{"formula": "CoTeO", "sg": "P4/nmm", "xc": "PBEsol", "K0 [GPa]": 102}
{"formula": "InCd2AgSe4", "sg": "I-42m", "xc": "r²SCAN", "K0 [GPa]": 52}
{"formula": "ZnSn2MgTe4", "sg": "P2/m", "xc": "PBEsol", "K0 [GPa]": 51}
{"formula": "Ti3MoRu2", "sg": "P4/mmm", "xc": "SevenNet-0 (machine-learned potential)", "K0 [GPa]": 200}
{"formula": "Sn2ZnO2Cl2", "sg": "C2/m", "xc": "SevenNet-l3i5 (machine-learned potential)", "K0 [GPa]": 20}
{"formula": "Al2FeSr", "sg": "P21/m", "xc": "r²SCAN", "K0 [GPa]": 47}
{"formula": "Co3Ta", "sg": "Pmmn", "xc": "EAM (force field)", "K0 [GPa]": 226}
{"formula": "Zr4CoNiGe2Si2", "sg": "Cm", "xc": "PET-OMat-S (machine-learned potential)", "K0 [GPa]": 144}